1. clinopyroxene LiCrGe2O6 (#14): vdW-DF-cx B_0 109 GPa